Calculated properties

DFT-r2SCAN predicts that RbBaFe4P4 [P4/mmm] has a mass per unit volume of 4.74 g/cm^3, a signed distance to the hull of all other phases (positive above) of 13 meV atom⁻¹, a cohesive energy of 4.13 eV/atom and an electronic density of states at the Fermi level N(EF) of 0.60 per eV per atom.
r2SCAN+rVV10 gives SrCaO2 [Pmmn] a volume of 15.3 Å³ per atom.
r2SCAN+rVV10 with independent particles and HSE06's gap, at 589 nm predicts that cubic LaCs2IO6 [No. 225] (gap: HSE06, wavelength: 589, thickness: 500) has a n at 589 nm (for ħω < direct Eg) of 1.97 and a birefringence Δn at 589 nm for a photon energy below the direct gap of 0.000.
DFT-r2SCAN gives orthorhombic Mn2NaHO2 [No. 44] a mass per unit volume of 3.52 g/cm^3, a signed distance to the hull of all other phases (positive above) of 46 meV atom⁻¹ and a cohesive energy of 3.95 eV/atom.
DFT-r2SCAN gives half-Heusler PdMgSb a ΔEf of -0.67 eV/atom.
r2SCAN+U+rVV10 gives monoclinic AlMnI5 [No. 15] a volume of 40.1 Å³ per atom.
the RPA on the volume (on PBEsol's orbitals) gives Li5PO [Pnma] a volume in the random-phase approximation of 11.55 Å³ per atom.
DFT-HSE06 gives tetragonal CoSr2O3Cl [No. 107] a magnetization M of 0.00 μB per atom.
DFT-r2SCAN predicts that orthorhombic Ni3BH2 [No. 63] has a calculated Eg of 0.00 eV.
DFT-PBE gives Cs5HoTe4 [I41/amd] a volume of 61.2 Å³ per atom.
DFT-PBE gives rhombohedral InScF6 [No. 148] a magnetization M of 0.00 μB per atom.
rev-vdW-DF2 gives orthorhombic ThCuKSe3 [No. 63] a magnetization M of 0.00 μB per atom.
DFT-r2SCAN predicts that hexagonal ZnGdSi [No. 187] has a ΔEf of -0.69 eV/atom.
r2SCAN+rVV10 gives Na2CuBe3P3 [Cmcm] an incompressibility of 53 GPa.
r2SCAN+U gives CoTeO3 [Pnma] a ΔEf of -1.21 eV/atom.
DFT-HSE06 gives monoclinic AgTlS [No. 12] a calculated Eg of 1.15 eV.
DFT-r2SCAN predicts that cubic perovskite BaGeO3 has a ΔEf of -2.31 eV/atom.
HSEsol predicts that orthorhombic PbIBr [No. 62] has a magnetization M of 0.00 μB per atom.
DFT-r2SCAN gives cubic AuAgMgCa [No. 216] a volume of 21.0 Å³ per atom.
DFT-HSE06 predicts that orthorhombic VOF [No. 31] has a calculated Eg^dir of 2.41 eV.
r2SCAN+rVV10 gives Cu2TeS3 [P31m] a volume of 23.6 Å³ per atom.
r2SCAN+rVV10 predicts that tetragonal Mn2CoS2Br2 [No. 115] has a magnetization M of 0.00 μB per atom.
r2SCAN+rVV10 gives tetragonal ZnSr2O2Br2 [No. 139] an incompressibility of 50 GPa.
DFT-PBEsol gives LuPtSn [F-43m] a ΔEf of -1.02 eV/atom.